Computed values

## Rh$_{3}$Ni (I4/mmm, No. 139)
r2SCAN meta-GGA results
remark: doubtful
lowest zone-centre optic mode frequency (negative when imaginary): 180.1 1/cm